Computed values

- WSi<sub>2</sub> (tungsten silicide) in I4/mmm, #139, free-standing 1.14 nm thick (110) film, 5 atomic layers thick, top surface covered by an ordered hydrogen overlayer at 5.6 atoms nm⁻²: r²SCAN H height above the topmost atom of the film 1.65 Å, shortest H(ads)–W interatomic distance 1.74 Å